ordered Cs₀.₅Li₀.₅LaS₂ (space group #63) was studied in r²SCAN + SOC, where its energy separation of the spin-split valence bands equals 0.00 meV, its coefficient α of the SOC-induced valence-band spin splitting equals 0.00 eV Å, its spin-splitting energy ΔE (CB) equals 0.00 meV and its conduction-band spin-splitting coefficient α equals 0.00 eV Å.
Within r²SCAN + SOC, SnCdMg₂Cl₈ (space group #10) is found to have an energy separation of the spin-split valence bands of 0.00 meV, a coefficient α of the SOC-induced valence-band spin splitting of 0.00 eV Å, a spin-splitting energy ΔE (CB) of 0.00 meV and a conduction-band spin-splitting coefficient α of 0.00 eV Å.
InNaRb₂O₃ (space group #67) was studied in r²SCAN + SOC, where its energy separation of the spin-split valence bands equals 0.00 meV, its coefficient α of the SOC-induced valence-band spin splitting equals 0.00 eV Å, its spin-splitting energy ΔE (CB) equals 0.00 meV and its conduction-band spin-splitting coefficient α equals 0.00 eV Å.
Within r²SCAN + SOC, C₂₀H₁₃IO₂S (space group #2) is found to have an energy separation of the spin-split valence bands of 0.00 meV, a coefficient α of the SOC-induced valence-band spin splitting of 0.00 eV Å, a spin-splitting energy ΔE (CB) of 0.00 meV and a conduction-band spin-splitting coefficient α of 0.00 eV Å.
InMgLiCl₆ (space group #163) was studied in r²SCAN + SOC, where its energy separation of the spin-split valence bands equals 0.00 meV, its coefficient α of the SOC-induced valence-band spin splitting equals 0.00 eV Å, its spin-splitting energy ΔE (CB) equals 0.00 meV and its conduction-band spin-splitting coefficient α equals 0.00 eV Å.
In₂Se₃ (space group #9) was studied in r²SCAN + SOC, where its energy separation of the spin-split valence bands equals 0.00 meV, its coefficient α of the SOC-induced valence-band spin splitting equals 0.08 eV Å, its spin-splitting energy ΔE (CB) equals 0.00 meV and its conduction-band spin-splitting coefficient α equals 0.10 eV Å.
FrSH (space group #87) was studied in r²SCAN + SOC, where its energy separation of the spin-split valence bands equals 0.00 meV, its coefficient α of the SOC-induced valence-band spin splitting equals 0.00 eV Å, its spin-splitting energy ΔE (CB) equals 0.00 meV and its conduction-band spin-splitting coefficient α equals 0.00 eV Å.
CdRb₂SiTe₄ (space group #121) was studied in r²SCAN + SOC, where its energy separation of the spin-split valence bands equals 0.00 meV, its spin-splitting energy ΔE (CB) equals 0.00 meV and its conduction-band spin-splitting coefficient α equals 0.06 eV Å.
Within r²SCAN + SOC, Li₅H₄F (space group #166) is found to have an energy separation of the spin-split valence bands of 0.00 meV, a coefficient α of the SOC-induced valence-band spin splitting of 0.00 eV Å, a spin-splitting energy ΔE (CB) of 0.00 meV and a conduction-band spin-splitting coefficient α of 0.00 eV Å.
C₈H₈ClNO₂ (space group #4) was studied in r²SCAN + SOC, where its energy separation of the spin-split valence bands equals 0.00 meV and its spin-splitting energy ΔE (CB) equals 0.00 meV.
PdCsH (space group #63) was studied in r²SCAN + SOC, where its energy separation of the spin-split valence bands equals 0.00 meV, its coefficient α of the SOC-induced valence-band spin splitting equals 0.00 eV Å, its spin-splitting energy ΔE (CB) equals 0.00 meV and its conduction-band spin-splitting coefficient α equals 0.00 eV Å.
Within r²SCAN + SOC, Ce₃N₄ (space group #166) is found to have an energy separation of the spin-split valence bands of 0.00 meV, a coefficient α of the SOC-induced valence-band spin splitting of 0.00 eV Å, a spin-splitting energy ΔE (CB) of 0.00 meV and a conduction-band spin-splitting coefficient α of 0.00 eV Å.
Within r²SCAN + SOC, K₂CaTe₂O₆ (space group #166) is found to have an energy separation of the spin-split valence bands of 0.00 meV, a coefficient α of the SOC-induced valence-band spin splitting of 0.00 eV Å, a spin-splitting energy ΔE (CB) of 0.00 meV and a conduction-band spin-splitting coefficient α of 0.00 eV Å.
PaCaNaO₄ (space group #74) was studied in r²SCAN + SOC, where its energy separation of the spin-split valence bands equals 0.00 meV, its coefficient α of the SOC-induced valence-band spin splitting equals 0.00 eV Å, its spin-splitting energy ΔE (CB) equals 0.00 meV and its conduction-band spin-splitting coefficient α equals 0.00 eV Å.
Within r²SCAN + SOC, C₁₈H₂₁O₆P (space group #1) is found to have an energy separation of the spin-split valence bands of 0.00 meV and a spin-splitting energy ΔE (CB) of 0.00 meV.
Within r²SCAN + SOC, C₃₀H₂₆F₈N₄O₂ (space group #2) is found to have an energy separation of the spin-split valence bands of 0.00 meV, a coefficient α of the SOC-induced valence-band spin splitting of 0.00 eV Å, a spin-splitting energy ΔE (CB) of 0.00 meV and a conduction-band spin-splitting coefficient α of 0.00 eV Å.
Within r²SCAN + SOC, ordered Na₀.₅Li₀.₅AsS₂ (space group #1) is found to have an energy separation of the spin-split valence bands of 19 meV and a spin-splitting energy ΔE (CB) of 8 meV.
Within r²SCAN + SOC, TiLa₂Rb₂S₆ (space group #12) is found to have an energy separation of the spin-split valence bands of 0.00 meV, a coefficient α of the SOC-induced valence-band spin splitting of 0.00 eV Å, a spin-splitting energy ΔE (CB) of 0.00 meV and a conduction-band spin-splitting coefficient α of 0.00 eV Å.
Within r²SCAN + SOC, SrNa₄As₂ (space group #166) is found to have an energy separation of the spin-split valence bands of 0.00 meV, a coefficient α of the SOC-induced valence-band spin splitting of 0.00 eV Å, a spin-splitting energy ΔE (CB) of 0.00 meV and a conduction-band spin-splitting coefficient α of 0.00 eV Å.
CuBaAsS₃ (space group #55) was studied in r²SCAN + SOC, where its energy separation of the spin-split valence bands equals 0.00 meV, its coefficient α of the SOC-induced valence-band spin splitting equals 0.00 eV Å, its spin-splitting energy ΔE (CB) equals 0.00 meV and its conduction-band spin-splitting coefficient α equals 0.00 eV Å.
Within r²SCAN + SOC, Ba3Al3As5 (space group R-3c) is found to have an energy separation of the spin-split valence bands of 0.00 meV, a coefficient α of the SOC-induced valence-band spin splitting of 0.00 eV Å, a spin-splitting energy ΔE (CB) of 0.00 meV and a conduction-band spin-splitting coefficient α of 0.00 eV Å.
Within r²SCAN + SOC, BeY₂O₄ (space group #62) is found to have an energy separation of the spin-split valence bands of 0.00 meV, a coefficient α of the SOC-induced valence-band spin splitting of 0.00 eV Å, a spin-splitting energy ΔE (CB) of 0.00 meV and a conduction-band spin-splitting coefficient α of 0.00 eV Å.
Within r²SCAN + SOC, ZnK₂P₂O₇ (space group #136) is found to have an energy separation of the spin-split valence bands of 0.00 meV, a coefficient α of the SOC-induced valence-band spin splitting of 0.00 eV Å, a spin-splitting energy ΔE (CB) of 0.00 meV and a conduction-band spin-splitting coefficient α of 0.00 eV Å.
K₂CsBP₂ (space group #15) was studied in r²SCAN + SOC, where its energy separation of the spin-split valence bands equals 0.00 meV, its coefficient α of the SOC-induced valence-band spin splitting equals 0.00 eV Å, its spin-splitting energy ΔE (CB) equals 0.00 meV and its conduction-band spin-splitting coefficient α equals 0.00 eV Å.